{"formula": "As₃O₁₂RbSn₂", "sg": "R-3c", "xc": "r2SCAN", "hole effective mass in the ab plane [m_0]": 4.2, "c-axis hole mass mh,c [m_0]": 10}